Calculated properties

- PrScO3 with the perovskite structure, stress-free, space group Pnma, pseudocubic axes a ≤ b ≤ c: PBEsol on r²SCAN+rVV10 geometries (remark: not checked against measurements) average oxygen Born charge along a -2.58 e, mean O BEC along b -2.74 e, average dynamical effective charge of oxygen in the c direction -2.74 e
- the reaction SiH2CH3* → SiHCH3* + H* on Si-terminated NiSi2(111): r²SCAN+rVV10//rev-vdW-DF2 (remark: not checked against measurements) energy of reaction with all species adsorbed separately -0.02 eV
- InGaZnO4 (P2/m, no. 10), W replacing Ga, with its cations ordered, in its lowest form at each charge: r²SCAN (remark: not checked against measurements) V_rel (q = +3, EF = VBM) 17.0 Å³, relaxation volume for q = +3, EF at the CBM 26.5 Å³, strain derivative of the defect formation energy, dE_f/dε, for biaxial tension in the (001) plane, q = +3, EF at the VBM 95 meV/%, formation energy change per unit tensile strain under [100] uniaxial stress, q = +3, EF at the valence band maximum 0 meV/%
- V_O defect in amorphous In-Zn oxide, In/Zn = 1/1, 162-atom sample no. 7: HSE06 + transition-state theory with r²SCAN prefactors (remark: a learned potential made the glass; not checked against measurements; corrected for the glass's own relaxation) log10 D (cm²/s) at 100 °C, q = +2 -20.4, log10 D (cm²/s) at 200 °C, q = +2 -16.3, log10 D (cm²/s) at 300 °C, q = +2 -13.7, log10 D (cm²/s) at 400 °C, q = +2 -11.9
- amorphous Si3N4 with 4.3 NH2 and 4.3 NH per 100 Å² of surface, reaction [C4H11N]* + MoCl5 → [C4H11N]·MoCl5 at a full inhibitor layer of butylamine (bound by BuNH2 → C4H11N*; 1.7 per nm²), 1.16 nm² cell: optB88-vdW//r²SCAN+rVV10 (remark: not checked against measurements; its edge-sharing tetrahedra may be unusually reactive; one patch of a glass that a learned potential made; the slab has a lower form) reaction energy from the separated reactants to the adsorbed products -2.03 eV, energy of the separated products relative to the separated reactants -0.41 eV
- reaction Pd(OH)2(g) + e⁻ → Pd(OH)⁺(g) + OH⁻(g) + e⁻: CCSD(T)//ωB97X-D3(BJ) (remark: not checked against measurements) thermodynamic threshold (T = 0 K) 9.73 eV
- pristine Ru(0001), reaction RuO4 → RuO3* + O* at a full inhibitor layer of 1,2,4-triazole (bound by triazole → C2H3N3*; 3.8 per nm²), less one molecule per cell,, 1.57 nm² cell, gas at 10 Pa: transition-state theory on r²SCAN+rVV10 (remark: not checked against measurements; from a constrained structure, not a true saddle; with estimated vibrations) log10 of the rate constant of the reverse reaction in s⁻¹ at 250 °C 8.8, log10 of the fraction of impinging molecules that react at 250 °C 0.0
- ZrO2 (Pca21), interstitial Ni: r²SCAN (remark: a lower state may be missing) m_loc(Ni), q = +3, PAW-sphere projection 0.76 μB, m_loc(Ni), q = +2, PAW-sphere projection 1.50 μB, m_loc(Ni), q = +1, PAW-sphere projection 0.86 μB
- ClF3 adsorbed on silicon (100)-(2×1) with one NH2 and one H on every dimer, the NH2 groups lined up on the same side of the row, coverage 0.85 per nm², reacted: split into Cl (on Si) and 3 × F (on Si), 3 Cl-F bonds opened: RPBE-D3//r²SCAN+rVV10 (remark: not checked against measurements; other products may be lower) reaction energy for chemisorption from the gas, with reaction at the surface (negative = exothermic) -10.20 eV
- one silver atom incorporated on the nickel sublattice of NiSi at 0.5 Å below the Ni/Si-terminated (111) face, axes b < a < c: BEEF-vdW on rescaled rev-vdW-DF2 geometries (remark: the same calculation in rev-vdW-DF2 missed its lab check on pure metals) substitution energy of Ag for Ni relative to solid Ag and ferromagnetic bulk Ni 1.05 eV, energy of segregation from the corresponding site 4.0 Å deep to this site (negative if favorable) -1.44 eV
- dissociation of WHCl5 into WHCl4 and Cl in the gas phase: PBE0-D3(BJ)//ωB97X-D3(BJ) (remark: not checked against measurements) bond dissociation energy at 0 K 2.25 eV
- Al2Sc (Fd-3m, no. 227), Al-on-Sc antisite: r²SCAN + dilute-defect thermodynamics (remark: not checked against measurements) effective formation energy at 300 °C in the stoichiometric crystal 1.59 eV, effective formation energy at 300 °C with 0.2 at.% excess Al 0.00 eV, effective formation energy at 300 °C with 0.2 at.% excess Sc 3.18 eV
- O-terminated TiN(111) with 1 ML O on the sites of the next N layer and H on 1/3 of the O atoms, reaction C5H13O3Si* + H* → C5H14O3Si at a full inhibitor layer of trimethoxy(propyl)silane (bound by Si(nPr)(OMe)3 + H* → SiC5H13O2* + CH4O; 1.8 per nm²), 1.62 nm² cell: transition-state theory on r²SCAN+rVV10 (remark: this method missed its lab check on layers' densities and losses; with estimated vibrations) log10 of the forward-reaction A-factor (in 1/s) at 250 °C 13.3, common logarithm of the forward-reaction rate coefficient in s⁻¹ at 250 °C -3.4
- transformation of Si(OH)(CH3)2(OSiH3) plus HF into SiF(OH)(CH3)2 plus SiH3(OH) under aqueous conditions, undissociated molecules at 1 mol/L in pure water, no explicit solvent: PBE0-D3(BJ)/SMD//B3LYP-D4 (remark: checked against only a few measurements; the continuum hydrates HF too weakly) reaction Gibbs energy ΔrG at 25 °C -33.6 kJ mol⁻¹
- water-solvated [Hf(SO4)(OH)2(H2O)3] complex, distorted octahedral, singlet, ligand bound by 1 sulfuryl O; ligand, in any protonation state: sulfate: B3LYP-D4/C-PCM with no outer waters O–H bond length of the H with the most positive partial charge 0.972 Å, zero-point energy 300.7 kJ mol⁻¹, coordination number of hafnium 6
- interstitial O in amorphous Ga-Zn oxide (Ga:Zn = 1:5), at a site where it rests at charge 0 as a peroxide ion, with O bonded to Ga at 1.93 Å, Zn at 2.03 Å, Zn at 2.18 Å, and O bonded to Zn at 2.07 Å, Ga at 2.25 Å, Fermi level at the conduction band minimum, against ½O2: HISS (remark: a learned potential made the glass; not checked against measurements, and a related check on crystals missed; a single hole may be bound too weakly; one site in one model) formation energy in charge state -1 -0.44 eV
- monoclinic HfO2 (P21/c), C on O's site next to Si on Hf's site, charge +3, spin 1/2, on the O site with 3 Hf at a mean 2.08 Å, about C1 symmetry, nucleus: C with 2 O at 1.33 to 1.38 Å, 1 Si at 1.84 Å and 1 Hf at 2.71 Å, part of the defect and with the most spin: r²SCAN on HSE06 geometries N↑ − N↓ in the atom's Voronoi cell 0.565 electrons
- zinc-blende SiGe (F-43m), P on Ge's site next to interstitial H, an ordered alloy, charge 0, C3v symmetry, local vibrational mode: the highest of 4, mainly a stretch of Si-H: HSE06 at r²SCAN's lattice vibrational wavenumber in the harmonic approximation using a cell with 64 sites and a single k point 1839 cm^-1
- Cr(acac)3 precursor on bare Cu(111), coverage 0.67 per nm², intact: vdW-DF2 (remark: the same calculation in r2SCAN+rVV10 missed its lab check; partly dissociated, with a bond stretched by over 18%) adsorption energy (negative if bound) -0.13 eV
- unsupported single-layer h-BN containing one N monovacancy (V_N) with a single Si atom on it, the relaxed defect's two sides differ, and one is called the upper: HSE06-D3(BJ) on r²SCAN+rVV10 geometries (remark: r2SCAN+rVV10 missed the one such barrier measured; partly strain, at r2SCAN+rVV10's lattice constant) energy at the translocation transition state referenced to the gas-phase atom -2.44 eV, energy relative to an adatom on the pristine sheet (at the transition state for passing through) -1.66 eV
- rock-salt MgO supercell with 1 of its 16 Mg atoms replaced by Be, (111) film clamped to the lattice of TiN, space group Cm, pseudocubic axes a ≤ b ≤ c: GGA-PBEsol (remark: not checked against measurements) lattice parameter along the a axis 4.201 Å, cell parameter along the b axis 4.201 Å, unit-cell edge length c 4.201 Å, V_cell/Z 18.53 Å³, maximum deviation from 90° of the angles between lattice vectors 0.3 °
- the gas-phase dissociative ionization e⁻ + TaO2H → Ta(O)H + O⁺ + 2 e⁻: B2GP-PLYP-D3(BJ)//ωB97X-D3(BJ) (remark: not checked against measurements; a ground state's spin is unsure) thermodynamic threshold (T = 0 K) 21.04 eV
- pristine tetragonal SrTiO3(001) with SrO termination, etch step CH2F2(g) → CH2F (on 1 O and 1 Sr) + F (on 2 Sr) (CH2F2 breaking its C-F bond), 1.21 nm² cell: HSE06-D3(BJ)//r²SCAN+rVV10 (remark: not checked against measurements) Ea from the adsorbed state 2.16 eV, transition state energy with respect to the separated reactants 1.63 eV, barrier height for the reverse reaction 3.96 eV
- bare (110) face of RuAl, Al atom (in AlCl2; bonded to 2 Cl, and to 2 Ru of the surface) of reacted AlCl3 (split into AlCl2 (on Ru) and Cl (on Al and Ru)), coverage 1.00 per nm²: RPBE ΔSCF on r²SCAN+rVV10 geometries (remark: its lab check passed, but had no case like this; other products may be lower) Al 2p3/2 binding energy shift relative to the substrate peak 1.62 eV